Computed values

Compound, System, Functional, Remark, Result
the reaction CH3C(CH)OH* → CH3C(CH)O* + H* on Al/Co-terminated CoAl(110), -, optB88-vdW//rev-vdW-DF2, the same calculation in rev-vdW-DF2 missed its lab check, "intrinsic activation energy of the surface step, from the adsorbed reactant 0.44 eV"
dissociation of adsorbed CH₃NCCH₂ into adsorbed CH₃NCCH and H on Ru(101̄1), -, r2SCAN+rVV10//rev-vdW-DF2, the same calculation in rev-vdW-DF2 missed its lab check, "intrinsic activation energy of the surface step, from the adsorbed reactant 0.45 eV; transition-state level on the energy profile, with the gas-phase reactant as zero -3.38 eV"
dissociation of adsorbed MoF₄ into adsorbed MoF₃ and F on Mo(110), -, optB88-vdW//rev-vdW-DF2, the same calculation in rev-vdW-DF2 missed its lab check, "intrinsic activation energy of the surface step, from the adsorbed reactant 0.49 eV"
"loss of the cyclic C(CH₂)CHCHCHCH ligand from adsorbed Rh(cyclo-C(CH₂)CHCHCHCH) to the Rh(111) surface, leaving Rh*", -, optB88-vdW//rev-vdW-DF2, the same calculation in rev-vdW-DF2 missed its lab check; the saddle has no imaginary mode on a rigid slab, "intrinsic activation energy of the surface step, from the adsorbed reactant 0.39 eV"
reaction BN(C(CH3)(NCH(CH3)2))(CH(CH3)2)* → iPr-amd* + B* on Cu(111), "iPr-amd: N,N'-diisopropylacetamidinate", rev-vdW-DF2, this method missed its lab check, "intrinsic activation energy of the surface step, from the adsorbed reactant 2.14 eV"
breakdown of CH₂CNC already adsorbed on cobalt (0001) into CH₂C* and CN*, -, RPBE//rev-vdW-DF2, -, "intrinsic activation energy of the surface step, from the adsorbed reactant 0.27 eV"
the reaction SiCl3CH2CHCH2* → CH2CHCH2* + SiCl3* on Ni-terminated δ-Ni2Si(100) (axes b < a < c), -, r2SCAN+rVV10//rev-vdW-DF2, the same calculation in rev-vdW-DF2 missed its lab check, "intrinsic activation energy of the surface step, from the adsorbed reactant 1.67 eV; transition-state level on the energy profile, with the gas-phase reactant as zero -0.34 eV"
Al(C₂H₅)₂Br* → Al(C₂H₅)Br* + C₂H₅* on Al/Sc-terminated Al₃Sc(111), -, RPBE//rev-vdW-DF2, -, "intrinsic activation energy of the surface step, from the adsorbed reactant 0.61 eV; transition-state level on the energy profile, with the gas-phase reactant as zero 0.09 eV"
CO₂(ads) → CO(ads) + O(ads) on TiN(100) with mixed N/Ti termination, -, r2SCAN+rVV10//rev-vdW-DF2, the same calculation in rev-vdW-DF2 missed its lab check, "intrinsic activation energy of the surface step, from the adsorbed reactant 0.62 eV; transition-state level on the energy profile, with the gas-phase reactant as zero -0.53 eV"
the reaction SiF3N(CH3)2* → N(CH3)2* + SiF3* on Si-terminated TaSi2(10-12), -, optB88-vdW//rev-vdW-DF2, the same calculation in rev-vdW-DF2 missed its lab check, "intrinsic activation energy of the surface step, from the adsorbed reactant 0.43 eV; transition-state level on the energy profile, with the gas-phase reactant as zero -0.23 eV"
reaction Al(Me-amd)(CH3)2* → Al(CH3)2* + Me-amd* on Al-terminated θ-CuAl2(001), "Me-amd: N,N'-dimethylacetamidinate", rev-vdW-DF2, this method missed its lab check, "intrinsic activation energy of the surface step, from the adsorbed reactant 0.58 eV; transition-state level on the energy profile, with the gas-phase reactant as zero -1.19 eV"
the reaction SiH3Cl* → SiH3* + Cl* on Si-terminated C54-TiSi2(111), -, optB88-vdW//rev-vdW-DF2, the same calculation in rev-vdW-DF2 missed its lab check; a pose with a barely broken bond is lower, "intrinsic activation energy of the surface step, from the adsorbed reactant 0.37 eV"
ligand-to-surface H transfer converting Ta(CH₃CH(CH₂)CH₃)Cl₄* to Ta(CH₃C(CH₂)CH₃)Cl₄* + H* on Al₃Ta(110) (Al-terminated), -, rev-vdW-DF2, "this method missed its lab check; the barrier may be too low, as DFT didn't follow the whole path", "intrinsic activation energy of the surface step, from the adsorbed reactant 0.75 eV"
surface reaction PH* → H* + P* on the Si-terminated MnP-type RhSi(011) surface (axes b < a < c), -, optB88-vdW//rev-vdW-DF2, the same calculation in rev-vdW-DF2 missed its lab check, "intrinsic activation energy of the surface step, from the adsorbed reactant 0.56 eV"
"loss of the cyclic C(CHCH₃)CHCHCHCH ligand from adsorbed Ni(cyclo-C(CHCH₃)CHCHCHCH) to the Ni(111) surface, leaving Ni*", -, r2SCAN+rVV10//rev-vdW-DF2, the same calculation in rev-vdW-DF2 missed its lab check, "intrinsic activation energy of the surface step, from the adsorbed reactant 0.29 eV"
elementary step C2* → 2C* on the (110) facet of W, -, RPBE//rev-vdW-DF2, -, "intrinsic activation energy of the surface step, from the adsorbed reactant 1.86 eV"
cyclo[CCCHCHCHCH](ads) → cyclo[CCCCHCHCH](ads) + H(ads) over Al-terminated RuAl (100), -, optB88-vdW//rev-vdW-DF2, the same calculation in rev-vdW-DF2 missed its lab check, "intrinsic activation energy of the surface step, from the adsorbed reactant 1.81 eV"
dissociation of CH₃N* into CH₃* and N* on the Si-terminated TiSi(210) surface (lattice parameters b < c < a), -, rev-vdW-DF2, this method missed its lab check, "intrinsic activation energy of the surface step, from the adsorbed reactant 1.69 eV"
reaction Ni(CH3CH(CH2)CH3)(tmeda)Cl* → Ni(tmeda)Cl* + CH3CH(CH2)CH3* on Al/Ni-terminated NiAl(110), tmeda: tetramethylethylenediamine, rev-vdW-DF2, this method missed its lab check, "intrinsic activation energy of the surface step, from the adsorbed reactant 1.10 eV"
"*SiCl₃F → *SiCl₃ + *F on t-MoSi₂(112) (tetragonal phase, Si-terminated)", -, r2SCAN+rVV10//rev-vdW-DF2, the same calculation in rev-vdW-DF2 missed its lab check, "intrinsic activation energy of the surface step, from the adsorbed reactant 1.20 eV; transition-state level on the energy profile, with the gas-phase reactant as zero 0.80 eV"
reaction Me-amd* → CH3NC(CH3)NCH2* + H* on Al/Rh-terminated RhAl(110), "Me-amd: N,N'-dimethylacetamidinate", r2SCAN+rVV10//rev-vdW-DF2, the same calculation in rev-vdW-DF2 missed its lab check, "intrinsic activation energy of the surface step, from the adsorbed reactant 0.66 eV"
the reaction cyclo[C(CCH3)CCHCHCH]* → cyclo[C(CCH3)CCCHCH]* + H* on Ni/Si-terminated NiSi(111), -, optB88-vdW//rev-vdW-DF2, the same calculation in rev-vdW-DF2 missed its lab check, "intrinsic activation energy of the surface step, from the adsorbed reactant 0.79 eV"
reaction Hf(N(CH3)2)2N* → Hf(N(CH3)2)N* + N(CH3)2* on Hf/N-terminated HfN(100), -, r2SCAN+rVV10//rev-vdW-DF2, the same calculation in rev-vdW-DF2 missed its lab check; the saddle has no imaginary mode on a rigid slab; the program warned about an electronic state, "intrinsic activation energy of the surface step, from the adsorbed reactant 1.48 eV"
dissociation of adsorbed O₃ into adsorbed O₂ and O on Pt(111), -, optB88-vdW//rev-vdW-DF2, the same calculation in rev-vdW-DF2 missed its lab check; it probably has a faster way to split, "intrinsic activation energy of the surface step, from the adsorbed reactant 0.09 eV; transition-state level on the energy profile, with the gas-phase reactant as zero -1.84 eV"